DFT results

1. Ga vacancy near the interface of a HfO2 layer on a GaN(0001) substrate, d = 3.5 Å from interface 1 into GaN, (0001) Ga-face of GaN abutting HfO2, NN: 4 N: HSE06 (remark: one site in one model; a metastable level; this method missed its lab check) trap energy ET − Ev in GaN band-edge reference, vertical transition -1 → -2 2.17 eV, E(q = -2, geometry of q = -1) − E(q = -2, relaxed geometry) 0.65 eV, trap energy ET − Ev in GaN band-edge reference, vertical transition -2 → -1 0.95 eV, E(q = -1, geometry of q = -2) − E(q = -1, relaxed geometry) 0.57 eV, total mass-weighted displacement, -1/-2 2.1 amu^½ Å
2. interstitial O near the interface of SiO2 on the polar faces of GaN, 6.2 Å into the amorphous SiO2 from interface 1, the Ga face, (0001), of GaN against SiO2, bonded to 1 O + 1 Si at charge +1, bonded to 1 Ga + 1 Si at charge -2: HSE06 (remark: one site in one model; its depth differs with its charge; this method missed its lab check) trap energy ET − Ev in GaN band-edge reference, vertical transition -1 → -2 4.01 eV, E(q = -2, geometry of q = -1) − E(q = -2, relaxed geometry) 1.38 eV, trap energy ET − Ev in GaN band-edge reference, vertical transition -2 → -1 1.55 eV, E(q = -1, geometry of q = -2) − E(q = -1, relaxed geometry) 1.08 eV, total mass-weighted displacement, -1/-2 2.2 amu^½ Å
3. V_N near the Si3N4/GaN interface on the polar faces of GaN, d = 6.0 Å from interface 2 into GaN, (000-1) N-face of GaN abutting Si3N4, NN: 4 Ga: HSE06 (remark: one site in one model; a metastable level; this method missed its lab check) trap energy ET − Ev in GaN band-edge reference, vertical transition +3 → +2 1.40 eV, E(q = +2, geometry of q = +3) − E(q = +2, relaxed geometry) 0.93 eV
4. N vacancy near the interface of pseudomorphic Al0.5Ga0.5N on GaN(0001), Al0.5Ga0.5N side of interface 1, which is the Ga-polar (0001) face of GaN, 6.1 Å in, 2 Al + 2 Ga nearest neighbours: HSE06 (remark: one site in one model; a metastable level; this method missed its lab check) trap energy ET − Ev in GaN band-edge reference, vertical transition +3 → +2 1.68 eV, E(q = +2, geometry of q = +3) − E(q = +2, relaxed geometry) 1.08 eV, total mass-weighted displacement, +3/+2 3.7 amu^½ Å